Computed values

Crystal	Space group	Case	Method	Remark	Result	lab value
tetragonal Ni<sub>2</sub>CuSn	I4/mmm	biaxial ε<sub>∥</sub> = -2%, (001) plane	r2SCAN	-	density of states within about 0.2 eV of the Fermi level 0.464 states/eV per atom; mean Fermi velocity 5.822 10⁵ m/s; energy relative to the unstrained cell 2.863 meV/atom; mean in-plane stress, positive in tension -2.757 GPa	-
orthorhombic AgAl<sub>7</sub>	Cmmm	-	r²SCAN+D3(BJ)+SOC	-	density of states within about 0.2 eV of the Fermi level 0.302 states/eV per atom	-
orthorhombic TaW<sub>2</sub>Cr	Imm2	-	PBEsol	-	bulk modulus 276 GPa	-
hexagonal KCuSe	P-6m2	-	PBEsol	-	formation energy -0.7 eV per atom	-
monoclinic SrCaN<sub>4</sub>	C2	uniaxial [010] strain of +1%	PBEsol	-	lowest optical phonon at the zone centre (negative if imaginary) 143.0 cm⁻¹	-
Hf2NbRh6Zn3	Immm	-0.75% uniaxial strain along [010]	LDA	-	density of states within about 0.4 eV of the Fermi level 0.468 states/eV per atom	-
rhombohedral MoSTe	R3m	biaxial ε<sub>∥</sub> = +1%, (0001) plane	PBEsol on HSE06 bands + spin-orbit coupling	doubtful	electron mobility at 300 K (mean over directions) 52.12 cm²/(V s); electron mobility at 300 K (in the strained plane, on average) 73.70 cm²/(V s); electron mobility at 300 K (normal to the strained plane) 8.965 cm²/(V s); hole mobility at 300 K (normal to the strained plane) 49.23 cm²/(V s)	-
orthorhombic boron nitride	Fmm2	-	HSE06	-	theoretical band gap 4.6 eV	BN (hexagonal, P63/mmc): band gap 6.4 eV (approximate)
NaY2AgSe4	P2/m	at 4 GPa	r2SCAN	-	volume 23 Å³ per atom	-
Mg3ZrTi2Pd6	Immm	-	r2SCAN	-	lattice constant a 4.495 Å; lattice constant b 6.409 Å; lattice constant c 13.49 Å; density 7.678 g/cm³; mean distance to the nearest neighbour 2.719 Å	-
monoclinic Ge<sub>4</sub>SSe<sub>2</sub>Te	P2/m	-	SevenNet-0 (machine-learned potential)	-	volume 23 Å³ per atom	-
Ag2HgGeSSe3	Cm	-	r2SCAN	-	lattice constant a 8.244 Å; lattice constant b 8.299 Å; lattice constant c 7.237 Å; density 6.152 g/cm³; mean distance to the nearest neighbour 2.410 Å; β of the conventional cell 124.3 °	-
orthorhombic TiRuNiZn	Pmmm	-	LDA	-	density of states within about 0.2 eV of the Fermi level 0.209 states/eV per atom; mean Fermi velocity 3.638 10⁵ m/s	-
tetragonal Mg<sub>2</sub>TiGa	P4/mmm	-	r2SCAN	-	density of states within about 0.2 eV of the Fermi level 0.546 states/eV per atom; mean Fermi velocity 3.771 10⁵ m/s; Drude plasma energy (mean over directions) 3.830 eV; Drude plasma energy (in the basal plane) 3.987 eV; Drude plasma energy (along c) 3.495 eV; resistivity times mean free path, ρλ (mean over directions) 16.21 10⁻¹⁶ Ω m²	-
orthorhombic BaCa<sub>3</sub>O<sub>4</sub>	Cmmm	-	r2SCAN	-	highest zone-centre vibration of the computed cell 496.9 cm⁻¹	-
tetragonal LiAg<sub>3</sub>I<sub>4</sub>	I-42m	biaxial ε<sub>∥</sub> = +3%, (001) plane	PBEsol	-	static dielectric constant 6	-
orthorhombic Ta<sub>3</sub>W<sub>6</sub>NbMo<sub>2</sub>	Immm	-	HSEsol	-	volume 16 Å³ per atom	-
CO2	C2	-1% biaxial strain in the (001) plane	r2SCAN	-	energy relative to the unstrained cell 1.763 meV/atom; mean in-plane stress, positive in tension -3.123 GPa	-
Sr2NbO4	I4/mmm	at 20 GPa	r²SCAN+D3(BJ)	-	density of states within about 0.2 eV of the Fermi level 0.344 states/eV per atom	-
InTaSe4	P2/c	-	HSE06	doubtful	theoretical band gap 0.2 eV	-
tetragonal FeIr<sub>3</sub>	I4/mmm	-	PBEsol	without LO-TO splitting	highest zone-center phonon frequency 217 cm⁻¹	-
tetragonal CaPdSi	P4/nmm	-	r2SCAN	-	density of states within about 0.2 eV of the Fermi level 0.568 states/eV per atom; Drude plasma energy (mean over directions) 4.625 eV; Drude plasma energy (in the basal plane) 5.278 eV; Drude plasma energy (along c) 2.908 eV; resistivity times mean free path, ρλ (mean over directions) 12.55 10⁻¹⁶ Ω m²; resistivity times mean free path, ρλ (in the basal plane) 9.659 10⁻¹⁶ Ω m²	-
tetragonal osmium tetroxide	I-42m	pressure: 6 GPa	LDA	-	lowest optical phonon at the zone centre (negative if imaginary) 178.6 cm⁻¹	-
Hg8Se3Te5	P3m1	-	r2SCAN	-	volume 33 Å³ per atom	-